First-principles data

We ran optB88-vdW+U on Fe<sub>3</sub>As<sub>2</sub>O<sub>8</sub> [P-1] and found that its net spin moment is 0.92 μB/atom.
We ran DFT (r2SCAN) on CuPbF<sub>6</sub> [P-31c] and found that its net spin moment is 0.12 μB/atom.
We ran mBEEF on TiNiCo<sub>2</sub> [P4/mmm] (remark: doubtful) and found that its net spin moment is 0.46 μB/atom.
When YFeC<sub>2</sub> [P4/nmm] is calculated with rVV10, the net spin moment is 0.24 μB/atom.
We ran DFT-LDA on IrRhCoCu [P3m1] (spins up-up-down-down) and found that its net spin moment is 0.00 μB/atom.
When CrAsSe<sub>4</sub> [C2/m] (spins up-up-down) is calculated with MVS, the net spin moment is 0.13 μB/atom.
We ran hybrid DFT (HSE06) on Cr<sub>2</sub>AgSe<sub>4</sub> [Fd-3m] (spins tetrahedral) and found that its net spin moment is 0.00 μB/atom.
We ran DFT (PBEsol) on Fe<sub>3</sub>Ni [R-3m] and found that its net spin moment is 2.05 μB/atom.
When RuInO<sub>4</sub> [P2<sub>1</sub>/c] (+3% biaxial strain in the (001) plane) is calculated with DFT (r2SCAN), the net spin moment is 0.49 μB/atom.
When Mn<sub>6</sub>FeInO<sub>2</sub> [Fm-3m] is calculated with DFT (PBEsol), the net spin moment is 2.03 μB/atom.
We ran DFT-LDA on L10 NiPt (+2.4% biaxial strain in the (100) plane, other dimensions held) and found that its net spin moment is 0.39 μB/atom. Measurements on unstrained NiPt (disordered, Fm-3m) find a saturation moment per atom of 0.25 μB (disordered, vibrating sample magnetometer).
When W<sub>2</sub>CoPt [Pmmm] is calculated with LAK, the net spin moment is 0.32 μB/atom.